| crystal | symmetry | functional | crystallographic density D$_{x}$ [g/cm3] | energy relative to competing phases [meV atom⁻¹] | cohesive energy E$_{c}$ [eV/atom] |
|---|---|---|---|---|---|
| C4H4N8 | P21/c | r2SCAN | 1.56 | 279 | 4.73 |